Relaxed structures from a DFT study of these cases:
- a layer of atomic O on the Ni/Si-terminated NiSi(010) surface; axes b < a < c, 10.4 O atoms/nm²
- subsurface interstitial O under the Ni/Si-terminated NiSi(010) surface; axes b < a < c
- inward diffusion of O at the Ni/Si-terminated NiSi(010) surface; axes b < a < c
- outward diffusion of O at the Ni/Si-terminated NiSi(010) surface; axes b < a < c
- the transition state for diffusion of O into the Ni/Si-terminated NiSi(010) surface; axes b < a < c

They can include metastable forms, forms that only their symmetry keeps from distorting, and reference structures, such as a clean host or a free molecule. Many lattices were held, and may come from another functional. Learned potentials proposed many of the starting structures, and made any amorphous part.

A slab (28 Ni, 6 O and 28 Si atoms), relaxed in rev-vdW-DF2 with the first 16 atoms held:
62
Lattice="7.6088 0 0 -0.6272 7.5829 0 0 0 23.6" pbc="T T F"
Ni 6.301 1.15 5.5
Ni 0.941 2.583 5.5
Si 3.208 2.787 5.5
Si 6.317 3.427 5.5
Ni 2.183 4.942 5.5
Ni 4.431 6.374 5.5
Si 6.699 6.578 5.5
Si 2.199 7.218 5.5
Si 4.782 0.365 7.181
Si 0.283 1.005 7.181
Ni 2.55 1.209 7.181
Ni 4.799 2.641 7.181
Si 0.664 4.156 7.181
Si 3.774 4.796 7.181
Ni 6.041 5 7.181
Ni 0.681 6.433 7.181
Si 3.197 2.785 8.845
Si 6.32 3.416 8.841
Si 6.688 6.576 8.845
Si 2.202 7.207 8.841
Ni 6.292 1.14 8.869
Ni 0.932 2.57 8.871
Ni 2.174 4.931 8.869
Ni 4.423 6.361 8.871
Si 4.774 0.367 10.529
Si 0.286 0.984 10.53
Ni 2.559 1.202 10.531
Ni 4.794 2.645 10.534
Si 0.656 4.158 10.529
Si 3.777 4.776 10.53
Ni 6.05 4.993 10.531
Ni 0.676 6.436 10.534
Ni 6.304 1.144 12.197
Ni 0.944 2.566 12.166
Si 3.209 2.78 12.244
Si 6.31 3.412 12.211
Ni 2.186 4.935 12.197
Ni 4.435 6.358 12.166
Si 6.7 6.572 12.244
Si 2.192 7.203 12.211
Si 4.753 0.367 13.808
Si 0.635 4.158 13.808
Si 0.328 1.012 13.863
Ni 2.589 1.175 13.871
Ni 4.794 2.656 13.925
Si 3.819 4.803 13.863
Ni 6.08 4.966 13.871
Ni 0.676 6.448 13.925
Ni 6.312 1.121 15.346
Ni 2.194 4.913 15.345
Ni 0.899 2.603 15.389
Ni 4.389 6.394 15.389
Si 6.305 3.412 15.789
Si 2.187 7.204 15.789
Si 3.752 2.339 16.045
Si -0.366 6.13 16.045
O 2.432 3.28 16.329
O 5.923 7.071 16.329
O 3.472 0.852 16.717
O 6.962 4.644 16.717
O 5.068 2.957 16.847
O 0.95 6.748 16.847

A slab (28 Ni, 6 O and 28 Si atoms), relaxed in rev-vdW-DF2 with the first 16 atoms held:
62
Lattice="7.6088 0 0 -0.6272 7.5829 0 0 0 23.6" pbc="T T F"
Ni 6.301 1.15 5.5
Ni 0.941 2.583 5.5
Si 3.208 2.787 5.5
Si 6.317 3.427 5.5
Ni 2.183 4.942 5.5
Ni 4.431 6.374 5.5
Si 6.699 6.578 5.5
Si 2.199 7.218 5.5
Si 4.782 0.365 7.181
Si 0.283 1.005 7.181
Ni 2.55 1.209 7.181
Ni 4.799 2.641 7.181
Si 0.664 4.156 7.181
Si 3.774 4.796 7.181
Ni 6.041 5 7.181
Ni 0.681 6.433 7.181
Si 3.197 2.784 8.845
Si 6.682 6.581 8.837
Si 2.206 7.206 8.838
Ni 6.286 1.142 8.879
Ni 0.932 2.57 8.859
Si 6.314 3.423 8.852
Ni 2.176 4.931 8.866
Ni 4.422 6.364 8.87
Si 4.764 0.357 10.546
Si 0.289 0.986 10.525
Ni 2.55 1.187 10.527
Ni 4.79 2.647 10.533
Si 0.647 4.15 10.517
Si 3.788 4.797 10.53
Ni 6.057 5.016 10.545
Ni 0.674 6.436 10.514
Ni 6.306 1.159 12.164
Ni 0.923 2.579 12.198
Si 3.172 2.771 12.181
Si 6.351 3.438 12.196
Ni 2.153 4.925 12.161
Ni 4.443 6.373 12.201
Si 2.131 7.172 12.243
Si 6.738 6.591 12.282
Si 4.708 0.417 13.763
Ni 2.561 1.202 13.814
Ni 4.797 2.668 13.78
Si 3.78 4.723 13.765
Si 0.271 1.017 13.878
Si 0.674 4.217 13.888
Ni 6.078 4.976 13.851
Ni 0.624 6.518 14.126
Ni 4.422 6.324 15.164
Ni 6.235 1.192 15.346
Ni 0.862 2.615 15.376
Ni 2.277 4.789 15.427
Si 3.35 2.795 15.76
Si 6.221 3.482 15.774
Si 1.735 7.413 16.109
Si 7.039 6.226 16.202
O 5.699 7.159 16.345
O 2.97 6.388 16.415
O 2.654 1.444 16.504
O 4.8 2.994 16.593
O 6.761 4.7 16.792
O 0.535 6.99 17.168

A slab (28 Ni, 6 O and 28 Si atoms), relaxed in rev-vdW-DF2 with the first 16 atoms held:
62
Lattice="7.6088 0 0 -0.6272 7.5829 0 0 0 23.6" pbc="T T F"
Ni 6.301 1.15 5.5
Ni 0.941 2.583 5.5
Si 3.208 2.787 5.5
Si 6.317 3.427 5.5
Ni 2.183 4.942 5.5
Ni 4.431 6.374 5.5
Si 6.699 6.578 5.5
Si 2.199 7.218 5.5
Si 4.782 0.365 7.181
Si 0.283 1.005 7.181
Ni 2.55 1.209 7.181
Ni 4.799 2.641 7.181
Si 0.664 4.156 7.181
Si 3.774 4.796 7.181
Ni 6.041 5 7.181
Ni 0.681 6.433 7.181
Si 3.198 2.787 8.838
Si 6.327 3.407 8.824
Si 6.692 6.589 8.84
Si 2.197 7.205 8.849
Ni 6.294 1.138 8.863
Ni 0.93 2.564 8.875
Ni 2.166 4.928 8.871
Ni 4.424 6.368 8.866
Si 4.813 0.397 10.535
Ni 2.551 1.215 10.518
Ni 4.817 2.653 10.523
Si 0.619 4.14 10.532
Si 3.779 4.782 10.505
Ni 6.041 4.996 10.497
Ni 0.659 6.431 10.539
Si 0.25 0.989 10.57
Ni 2.187 4.913 12.136
Ni 4.446 6.369 12.139
Si 2.238 7.202 12.135
Ni 0.898 2.555 12.184
Si 3.228 2.849 12.18
Si 6.264 3.449 12.246
Si 6.668 6.55 12.23
Ni 6.339 1.129 12.382
Ni 0.748 6.254 13.629
Ni 2.631 1.355 13.679
Si 4.664 0.355 13.806
Si 0.615 4.102 13.845
Si 3.772 4.89 13.853
Ni 4.734 2.743 14.013
Ni 6.057 5.032 14.001
Si 0.18 1.386 14.173
O 1.358 0.253 14.817
Ni 2.173 4.905 15.376
Ni 4.075 6.451 15.461
Ni 5.922 1.219 15.581
Ni 0.797 2.899 15.707
Si 6.24 3.431 15.676
Si 3.483 2.088 15.874
Si 1.719 7.029 16.023
Si 6.541 5.936 16.227
O 2.55 3.326 16.449
O 5.523 7.181 16.597
O 2.948 0.788 16.803
O 0.449 6.319 16.847
O 6.117 4.484 16.986

A slab (28 Ni, 6 O and 28 Si atoms), relaxed in rev-vdW-DF2 with the first 16 atoms held:
62
Lattice="7.6088 0 0 -0.6272 7.5829 0 0 0 23.6" pbc="T T F"
Ni 6.301 1.15 5.5
Ni 0.941 2.583 5.5
Si 3.208 2.787 5.5
Si 6.317 3.427 5.5
Ni 2.183 4.942 5.5
Ni 4.431 6.374 5.5
Si 6.699 6.578 5.5
Si 2.199 7.218 5.5
Si 4.782 0.365 7.181
Si 0.283 1.005 7.181
Ni 2.55 1.209 7.181
Ni 4.799 2.641 7.181
Si 0.664 4.156 7.181
Si 3.774 4.796 7.181
Ni 6.041 5 7.181
Ni 0.681 6.433 7.181
Si 3.192 2.789 8.835
Si 6.325 3.421 8.843
Si 6.687 6.578 8.844
Si 2.202 7.21 8.839
Ni 6.289 1.139 8.869
Ni 0.931 2.573 8.875
Ni 2.173 4.935 8.864
Ni 4.425 6.361 8.874
Si 4.756 0.369 10.526
Si 0.27 0.981 10.537
Ni 2.553 1.207 10.521
Ni 4.791 2.644 10.509
Si 0.662 4.172 10.526
Si 3.782 4.784 10.523
Ni 6.061 4.997 10.543
Ni 0.675 6.447 10.531
Ni 0.954 2.569 12.137
Ni 6.254 1.14 12.215
Si 3.261 2.828 12.224
Si 6.3 3.381 12.185
Ni 2.203 4.954 12.199
Ni 4.445 6.363 12.16
Si 2.17 7.215 12.224
Si 6.713 6.577 12.269
Si 4.721 0.332 13.833
Si 0.284 1.034 13.827
Ni 2.653 1.354 13.772
Si 0.667 4.138 13.801
Ni 6.056 4.932 13.796
Si 3.792 4.86 13.9
Ni 0.566 6.349 14.021
Ni 4.799 2.696 14.094
O 1.842 0.247 15.192
Ni 0.977 2.591 15.347
Ni 6.264 1.097 15.406
Ni 2.203 4.856 15.424
Si 6.497 3.348 15.508
Ni 4.317 6.396 15.478
Si 3.59 2.17 15.946
Si -0.444 5.968 16.198
Si 2.227 7.046 16.293
O 5.954 7.062 16.397
O 2.504 3.263 16.492
O 6.571 4.49 16.734
O 3.487 0.861 16.992
O 0.947 6.274 17.117

A slab (28 Ni, 6 O and 28 Si atoms), relaxed in rev-vdW-DF2 with the first 16 atoms held:
62
Lattice="7.6088 0 0 -0.6272 7.5829 0 0 0 23.6" pbc="T T F"
Ni 6.301 1.15 5.5
Ni 0.941 2.583 5.5
Si 3.208 2.787 5.5
Si 6.317 3.427 5.5
Ni 2.183 4.942 5.5
Ni 4.431 6.374 5.5
Si 6.699 6.578 5.5
Si 2.199 7.218 5.5
Si 4.782 0.365 7.181
Si 0.283 1.005 7.181
Ni 2.55 1.209 7.181
Ni 4.799 2.641 7.181
Si 0.664 4.156 7.181
Si 3.774 4.796 7.181
Ni 6.041 5 7.181
Ni 0.681 6.433 7.181
Si 3.186 2.785 8.836
Si 6.329 3.415 8.832
Si 6.679 6.584 8.831
Si 2.201 7.222 8.848
Ni 6.293 1.14 8.862
Ni 0.928 2.569 8.884
Ni 2.169 4.935 8.858
Ni 4.417 6.364 8.882
Si 4.77 0.381 10.523
Ni 4.8 2.645 10.503
Si 0.649 4.163 10.532
Si 3.773 4.753 10.513
Ni 6.049 4.988 10.511
Ni 0.674 6.44 10.492
Si 0.275 0.999 10.551
Ni 2.559 1.221 10.555
Ni 4.427 6.349 12.124
Ni 6.264 1.138 12.241
Ni 0.945 2.588 12.169
Si 6.259 3.377 12.197
Ni 2.216 4.915 12.199
Si 6.677 6.58 12.189
Si 2.225 7.183 12.173
Si 3.287 2.812 12.276
Ni 2.616 1.208 13.731
Ni 5.988 4.958 13.735
Ni 0.679 6.48 13.694
Si 0.328 0.987 13.848
Si 0.623 4.211 13.764
Si 4.755 0.292 13.889
Si 3.712 4.902 13.95
Ni 4.717 2.667 14.238
Ni 1.078 2.593 15.225
Ni 6.321 1.076 15.455
Si 6.573 3.421 15.489
Ni 4.544 6.351 15.51
O 0.817 6.293 15.617
Si 3.239 1.663 15.864
Ni 3.179 4.454 16.051
O 6.027 7.103 16.61
O 2.457 2.843 16.717
O 3.323 0.314 16.832
O 6.616 4.51 16.774
Si -0.362 6.039 16.815
Si 2.129 6.324 16.753
O 0.871 6.187 17.931

A slab (28 Ni, 6 O and 28 Si atoms), relaxed in rev-vdW-DF2 with the first 16 atoms held:
62
Lattice="7.6088 0 0 -0.6272 7.5829 0 0 0 23.6" pbc="T T F"
Ni 6.301 1.15 5.5
Ni 0.941 2.583 5.5
Si 3.208 2.787 5.5
Si 6.317 3.427 5.5
Ni 2.183 4.942 5.5
Ni 4.431 6.374 5.5
Si 6.699 6.578 5.5
Si 2.199 7.218 5.5
Si 4.782 0.365 7.181
Si 0.283 1.005 7.181
Ni 2.55 1.209 7.181
Ni 4.799 2.641 7.181
Si 0.664 4.156 7.181
Si 3.774 4.796 7.181
Ni 6.041 5 7.181
Ni 0.681 6.433 7.181
Si 3.143 2.794 8.794
Si 6.325 3.413 8.836
Si 6.709 6.595 8.848
Ni 6.308 1.128 8.897
Ni 0.918 2.564 8.887
Ni 2.157 4.946 8.866
Ni 4.427 6.359 8.86
Si 2.196 7.222 8.86
Ni 4.704 2.659 10.321
Si 4.781 0.32 10.536
Si 3.763 4.799 10.535
Ni 6.057 5.019 10.498
Si 0.301 1.009 10.579
Ni 2.585 1.204 10.612
Si 0.696 4.147 10.558
Ni 0.698 6.44 10.572
Ni 4.437 6.329 12.249
Ni 6.353 0.996 12.262
Ni 0.867 2.589 12.285
Si 6.414 3.699 12.277
Ni 2.249 4.881 12.299
Si 6.739 6.559 12.279
Si 2.213 7.193 12.302
Si 3.225 2.733 12.356
O 5.096 2.617 12.494
Si 0.629 4.222 13.944
Si 4.764 0.296 14.007
Si 0.251 0.965 14.015
Ni 2.587 1.154 14.008
Ni 6.095 5.129 14.025
Ni 0.689 6.49 14.032
Si 3.792 4.897 14.084
Ni 4.61 2.74 14.538
Ni 0.935 2.583 15.377
Ni 6.226 1.116 15.601
Ni 2.137 4.919 15.56
Si 6.455 3.393 15.678
Ni 4.262 6.415 15.682
Si 2.055 7.173 15.989
Si 3.201 2.226 16.088
Si 6.985 6.046 16.222
O 5.796 7.106 16.642
O 2.277 3.394 16.755
O 6.587 4.554 16.884
O 0.792 6.556 16.941
O 3.236 0.837 17.002

A slab (28 Ni, 6 O and 28 Si atoms), relaxed in rev-vdW-DF2 with the first 16 atoms held:
62
Lattice="7.6088 0 0 -0.6272 7.5829 0 0 0 23.6" pbc="T T F"
Ni 6.301 1.15 5.5
Ni 0.941 2.583 5.5
Si 3.208 2.787 5.5
Si 6.317 3.427 5.5
Ni 2.183 4.942 5.5
Ni 4.431 6.374 5.5
Si 6.699 6.578 5.5
Si 2.199 7.218 5.5
Si 4.782 0.365 7.181
Si 0.283 1.005 7.181
Ni 2.55 1.209 7.181
Ni 4.799 2.641 7.181
Si 0.664 4.156 7.181
Si 3.774 4.796 7.181
Ni 6.041 5 7.181
Ni 0.681 6.433 7.181
Si 3.194 2.792 8.832
Si 6.317 3.425 8.836
Si 6.68 6.571 8.831
Si 2.207 7.195 8.836
Ni 6.288 1.135 8.88
Ni 0.933 2.579 8.867
Ni 2.181 4.921 8.891
Ni 4.412 6.369 8.879
Si 0.329 0.945 10.477
Ni 2.546 1.169 10.524
Ni 4.808 2.672 10.494
Si 0.606 4.161 10.523
Ni 6.029 5.032 10.535
Ni 0.685 6.407 10.518
Si 4.755 0.378 10.564
Si 3.78 4.878 10.599
Si 3.089 2.808 11.981
Ni 6.401 1.147 12.089
Ni 0.859 2.58 12.147
Si 6.26 3.422 12.227
Ni 2.169 4.896 12.256
Ni 4.371 6.525 12.326
Si 6.701 6.572 12.254
Si 2.019 7.19 12.327
O 3.711 2.099 13.396
Si 4.94 0.894 13.736
Ni 6.026 5.004 13.837
Si 0.603 4.143 13.884
Si 0.237 1.024 13.964
Si 3.719 5.054 13.988
Ni 0.531 6.401 14.075
Ni 2.497 0.827 14.41
Ni 4.619 3.134 14.839
Ni 3.975 6.86 15.268
Ni 0.931 2.574 15.423
Ni 6.153 1.285 15.603
Ni 2.167 4.883 15.558
Si 6.526 3.544 15.74
Si 6.949 6.221 16.18
Si 3.185 2.207 16.333
Si 1.997 7.253 16.343
O 5.608 7.148 16.385
O 2.141 3.375 16.848
O 6.648 4.738 16.883
O 0.585 6.842 17.102
O 3.261 0.884 17.356

A slab (28 Ni, 6 O and 28 Si atoms), relaxed in rev-vdW-DF2 with the first 16 atoms held:
62
Lattice="7.6088 0 0 -0.6272 7.5829 0 0 0 23.6" pbc="T T F"
Ni 6.301 1.15 5.5
Ni 0.941 2.583 5.5
Si 3.208 2.787 5.5
Si 6.317 3.427 5.5
Ni 2.183 4.942 5.5
Ni 4.431 6.374 5.5
Si 6.699 6.578 5.5
Si 2.199 7.218 5.5
Si 4.782 0.365 7.181
Si 0.283 1.005 7.181
Ni 2.55 1.209 7.181
Ni 4.799 2.641 7.181
Si 0.664 4.156 7.181
Si 3.774 4.796 7.181
Ni 6.041 5 7.181
Ni 0.681 6.433 7.181
Ni 6.262 1.144 8.831
Si 6.681 6.516 8.842
Si 2.241 7.211 8.841
Ni 0.926 2.61 8.889
Si 3.216 2.801 8.857
Si 6.277 3.415 8.877
Ni 2.193 4.91 8.858
Ni 4.416 6.375 8.925
Si 0.43 0.864 10.216
Ni 0.77 6.322 10.438
Si 4.755 0.428 10.601
Ni 2.578 1.266 10.558
Ni 4.767 2.69 10.612
Si 0.645 4.079 10.621
Si 3.72 4.804 10.591
Ni 6.005 5.001 10.579
O 7.326 0.462 11.678
Ni 4.328 6.398 12.241
Si 6.764 6.417 12.226
Si 6.221 3.491 12.341
Ni 2.15 4.994 12.267
Si 2.078 7.264 12.271
Ni 0.912 2.714 12.44
Si 3.191 2.801 12.375
Ni 5.961 1.329 12.659
Si 0.569 4.346 13.94
Ni 5.964 5.122 13.925
Si 4.53 0.314 14.002
Ni 2.431 1.213 13.995
Si 3.685 4.931 14.005
Ni 0.506 6.59 14.118
Si 0.138 1.128 14.189
Ni 4.629 2.787 14.23
Ni 0.946 2.773 15.429
Ni 5.995 1.241 15.588
Si 6.409 3.478 15.622
Ni 2.087 5.022 15.566
Ni 4.15 6.444 15.651
Si 3.296 2.267 15.96
Si 1.911 7.248 16.015
Si 6.909 6.203 16.212
O 2.409 3.471 16.64
O 5.657 7.213 16.583
O 6.437 4.692 16.787
O 3.208 0.915 16.942
O 0.664 6.711 17.039

A slab (28 Ni, 6 O and 28 Si atoms), relaxed in rev-vdW-DF2 with the first 16 atoms held:
62
Lattice="7.6088 0 0 -0.6272 7.5829 0 0 0 23.6" pbc="T T F"
Ni 6.301 1.15 5.5
Ni 0.941 2.583 5.5
Si 3.208 2.787 5.5
Si 6.317 3.427 5.5
Ni 2.183 4.942 5.5
Ni 4.431 6.374 5.5
Si 6.699 6.578 5.5
Si 2.199 7.218 5.5
Si 4.782 0.365 7.181
Si 0.283 1.005 7.181
Ni 2.55 1.209 7.181
Ni 4.799 2.641 7.181
Si 0.664 4.156 7.181
Si 3.774 4.796 7.181
Ni 6.041 5 7.181
Ni 0.681 6.433 7.181
Si 3.173 2.801 8.818
Si 6.333 3.412 8.846
Si 6.683 6.575 8.844
Ni 6.291 1.132 8.862
Ni 0.924 2.554 8.883
Ni 2.176 4.946 8.857
Ni 4.409 6.374 8.882
Si 2.198 7.228 8.851
Si 4.794 0.387 10.545
Ni 2.536 1.242 10.541
Ni 4.773 2.648 10.469
Si 0.721 4.161 10.524
Ni 6.033 4.967 10.5
Ni 0.698 6.424 10.511
Si 0.228 1.009 10.602
Si 3.747 4.786 10.563
Si 6.767 6.58 12.145
Ni 0.878 2.553 12.184
Ni 4.473 6.348 12.15
Si 2.238 7.223 12.159
Si 3.128 2.814 12.272
Ni 2.26 4.946 12.285
Ni 6.255 1.057 12.377
Si 5.712 3.302 12.382
O 7.197 3.899 12.871
Ni 2.502 1.264 13.794
Si 4.602 0.262 13.931
Ni 0.859 6.612 13.874
Si 4.067 4.913 13.971
Si 0.249 0.973 14.097
Ni 4.574 2.622 14.232
Si 0.025 4.646 14.321
Ni 5.977 6.373 14.284
Ni 2.137 4.811 15.205
Ni 0.692 2.775 15.395
Ni 6.066 1.015 15.581
Ni 3.963 6.426 15.706
Si 6.133 3.271 15.833
Si 3.029 2.063 15.867
Si 1.604 6.885 16.071
O 2.302 3.368 16.53
Si 6.365 6.056 16.535
O 2.809 0.7 16.814
O 5.967 4.488 16.991
O 0.3 6.432 17.017
O 5.271 7.181 17.033

A slab (28 Ni, 6 O and 28 Si atoms), relaxed in rev-vdW-DF2 with the first 16 atoms held:
62
Lattice="7.6088 0 0 -0.6272 7.5829 0 0 0 23.6" pbc="T T F"
Ni 6.301 1.15 5.5
Ni 0.941 2.583 5.5
Si 3.208 2.787 5.5
Si 6.317 3.427 5.5
Ni 2.183 4.942 5.5
Ni 4.431 6.374 5.5
Si 6.699 6.578 5.5
Si 2.199 7.218 5.5
Si 4.782 0.365 7.181
Si 0.283 1.005 7.181
Ni 2.55 1.209 7.181
Ni 4.799 2.641 7.181
Si 0.664 4.156 7.181
Si 3.774 4.796 7.181
Ni 6.041 5 7.181
Ni 0.681 6.433 7.181
Si 3.194 2.79 8.836
Si 6.315 3.408 8.838
Si 6.675 6.578 8.831
Si 2.217 7.221 8.836
Ni 6.289 1.139 8.862
Ni 0.928 2.574 8.877
Ni 2.177 4.93 8.865
Ni 4.416 6.361 8.892
Si 4.776 0.39 10.534
Si 0.268 1.003 10.543
Ni 2.55 1.232 10.532
Ni 4.781 2.644 10.542
Si 0.663 4.145 10.546
Si 3.765 4.766 10.548
Ni 6.037 4.967 10.524
Ni 0.702 6.432 10.461
Si 6.747 6.585 12.102
Ni 0.91 2.55 12.195
Si 6.274 3.346 12.205
Ni 2.2 4.948 12.192
Ni 4.435 6.397 12.152
Si 2.218 7.248 12.184
Ni 6.305 1.09 12.326
Si 3.188 2.783 12.299
Ni 6.033 4.993 13.658
Si 0.635 4.162 13.791
Ni 0.83 6.409 13.756
Si 4.685 0.376 13.9
Ni 2.459 1.161 13.938
Si 3.772 4.983 13.948
Si 0.104 0.86 14.137
Ni 4.68 2.734 14.09
O 6.76 6.753 14.837
Ni 0.898 2.585 15.342
Ni 2.12 4.933 15.435
Si 6.442 3.536 15.499
Ni 5.912 1.341 15.724
Ni 4.066 6.543 15.66
Si 3.341 2.184 15.862
Si 1.874 7.216 15.923
O 2.437 3.395 16.502
Si 6.696 6.392 16.49
O 6.372 4.782 16.639
O 3.201 0.859 16.878
O 5.434 7.319 16.924
O 0.607 6.775 16.969

A slab (28 Ni, 6 O and 28 Si atoms), relaxed in rev-vdW-DF2 with the first 16 atoms held:
62
Lattice="7.6088 0 0 -0.6272 7.5829 0 0 0 23.6" pbc="T T F"
Ni 6.301 1.15 5.5
Ni 0.941 2.583 5.5
Si 3.208 2.787 5.5
Si 6.317 3.427 5.5
Ni 2.183 4.942 5.5
Ni 4.431 6.374 5.5
Si 6.699 6.578 5.5
Si 2.199 7.218 5.5
Si 4.782 0.365 7.181
Si 0.283 1.005 7.181
Ni 2.55 1.209 7.181
Ni 4.799 2.641 7.181
Si 0.664 4.156 7.181
Si 3.774 4.796 7.181
Ni 6.041 5 7.181
Ni 0.681 6.433 7.181
Si 3.174 2.777 8.817
Si 6.327 3.404 8.822
Si 6.69 6.59 8.835
Ni 6.298 1.129 8.876
Ni 0.916 2.571 8.879
Ni 2.165 4.936 8.877
Ni 4.425 6.376 8.883
Si 2.198 7.227 8.852
Si 4.74 0.38 10.539
Ni 4.811 2.612 10.476
Si 0.624 4.163 10.542
Si 3.816 4.731 10.46
Ni 6.041 4.966 10.517
Ni 0.678 6.461 10.51
Si 0.277 1.056 10.599
Ni 2.539 1.252 10.556
Ni 2.239 4.955 12.033
Ni 4.384 6.362 12.111
Si 6.639 6.544 12.072
Si 3.249 2.83 12.226
Si 6.193 3.306 12.213
Si 2.148 7.229 12.235
Ni 0.895 2.7 12.279
Ni 6.335 1.045 12.361
O -0.297 5.808 13.503
Ni 2.596 1.314 13.812
Si 0.867 4.506 13.787
Ni 5.676 4.842 13.763
Si 4.672 0.302 13.897
Si 3.535 4.995 13.933
Si 0.308 1.125 14.033
Ni 4.684 2.675 14.125
Ni 0.919 6.865 14.682
Ni 1.027 2.84 15.207
Ni 6.177 1.193 15.48
Si 6.492 3.497 15.454
Ni 4.259 6.424 15.591
Ni 2.167 4.978 15.684
Si 3.347 2.155 15.883
Si -0.415 6.254 16.508
O 5.816 7.161 16.536
O 2.452 3.343 16.582
Si 2.03 7.069 16.564
O 6.618 4.683 16.66
O 3.337 0.925 17.024
O 0.764 6.677 17.637

A slab (28 Ni, 6 O and 28 Si atoms), relaxed in rev-vdW-DF2 with the first 16 atoms held:
62
Lattice="7.6088 0 0 -0.6272 7.5829 0 0 0 23.6" pbc="T T F"
Ni 6.301 1.15 5.5
Ni 0.941 2.583 5.5
Si 3.208 2.787 5.5
Si 6.317 3.427 5.5
Ni 2.183 4.942 5.5
Ni 4.431 6.374 5.5
Si 6.699 6.578 5.5
Si 2.199 7.218 5.5
Si 4.782 0.365 7.181
Si 0.283 1.005 7.181
Ni 2.55 1.209 7.181
Ni 4.799 2.641 7.181
Si 0.664 4.156 7.181
Si 3.774 4.796 7.181
Ni 6.041 5 7.181
Ni 0.681 6.433 7.181
Si 3.182 2.788 8.828
Si 6.336 3.412 8.822
Si 6.691 6.581 8.838
Ni 6.293 1.137 8.872
Ni 0.93 2.567 8.882
Ni 2.168 4.944 8.859
Ni 4.42 6.367 8.889
Si 2.188 7.224 8.851
Si 4.735 0.382 10.517
Ni 4.788 2.659 10.483
Si 0.682 4.172 10.534
Si 3.759 4.76 10.521
Ni 6.047 4.977 10.498
Ni 0.682 6.445 10.543
Si 0.274 0.995 10.562
Ni 2.55 1.22 10.554
Si 6.345 3.384 12.142
Ni 4.425 6.349 12.129
Si 6.644 6.581 12.117
Ni 6.207 1.191 12.168
Ni 0.985 2.587 12.173
Ni 2.201 4.942 12.228
Si 2.211 7.2 12.235
Si 3.291 2.803 12.266
O -0.371 7.113 13.638
Ni 5.998 4.868 13.692
Ni 2.653 1.246 13.841
Si 4.763 0.308 13.863
Si 0.266 1.222 13.888
Si 0.708 4.248 13.888
Si 3.77 4.854 13.924
Ni 4.795 2.654 14.102
Ni 1.222 6.39 14.439
Ni 1.094 2.592 15.379
Ni 6.271 1.19 15.5
Si 6.569 3.454 15.48
Ni 4.499 6.35 15.483
Ni 2.395 4.772 15.672
Si 3.464 2.013 15.849
O 6.126 7.103 16.322
Si -0.19 6.09 16.358
Si 2.266 6.924 16.362
O 2.609 3.179 16.632
O 6.727 4.605 16.708
O 3.581 0.74 16.943
O 1.001 6.564 17.439
